Simulation summary

We ran r2SCAN meta-GGA on a neutral palladium-on-aluminum antisite (Pd_Al) in Pt2PdAl [P4/mbm, tetragonal] (32-atom cell) and found that its density of states within about 0.4 eV of the Fermi energy is 0.701 states/eV per atom. We ran r²SCAN+rVV10 on TiNi4P2 [P42/mnm, tetragonal] and found that its density of states within about 0.4 eV of the Fermi energy is 0.727 states/eV per atom. We ran HSEsol on a neutral nickel-on-copper antisite (Ni_Cu) in Rh3Ni3Cu2Al8 [P4/mmm, tetragonal] (32-atom cell) and found that its density of states within about 0.4 eV of the Fermi energy is 0.288 states/eV per atom. When a zirconium substitutional on scandium (Zr_Sc) in Sc2Co3Ga [R-3m, rhombohedral] (1 in 8) is calculated with r2SCAN meta-GGA, the density of states within about 0.4 eV of the Fermi energy is 1.161 states/eV per atom.